Calculations on MgLu2B6 in P6/mmm with r2SCAN+SOC yield an average DOS within approximately ±0.4 eV of the Fermi level of 0.226 states/eV per atom. Calculations on Ga substituting for Zr (6-fold site) in hexagonal ZrO in P-62m (1 in 18) with r2SCAN yield an average DOS within approximately ±0.4 eV of the Fermi level of 0.180 states/eV per atom. With r2SCAN-L, we obtain for Ga substituting for Sn (4-fold site) in Pt2AgSn4 in R-3m (1 in 16) an average DOS within approximately ±0.4 eV of the Fermi level of 0.361 states/eV per atom. Calculations on Ga_In (site 1 of 2) in InSb in No. 63 (8.33% Ga substitution) with LDA (remark: doubtful: the k-mesh, or the interpolation on it, may be too coarse) yield an average DOS within approximately ±0.4 eV of the Fermi level of 0.382 states/eV per atom. With r2SCAN+SOC, we obtain for Cl_C (4-fold site) in Al8C3N4 in No. 166 (on 1 of 12 sublattice sites) an average DOS within approximately ±0.4 eV of the Fermi level of 0.090 states/eV per atom. With SOGGA, we obtain for neutral C_i in PtCu6 in No. 139 (35 atoms per supercell) an average DOS within approximately ±0.4 eV of the Fermi level of 0.306 states/eV per atom. With MS-PBEl, we obtain for neutral Vac_V in V3Ir4Al8 in No. 221 (30 atoms per supercell) an average DOS within approximately ±0.4 eV of the Fermi level of 0.544 states/eV per atom, a spin polarisation near the Fermi level of 32.43 %, a net spin magnetisation per cell of 11.44 Bohr magnetons and a max. atomic spin moment ms of 2.024 Bohr magnetons. Calculations on neutral Fe_Ni (site 4 of 5) in Fe3PtNi12 in No. 47 (32 atoms per supercell) with r2SCAN yield an average DOS within approximately ±0.4 eV of the Fermi level of 0.746 states/eV per atom, a spin polarisation near the Fermi level of -61.06 %, a net spin magnetisation per cell of 38.66 Bohr magnetons and a max. atomic spin moment ms of 3.188 Bohr magnetons.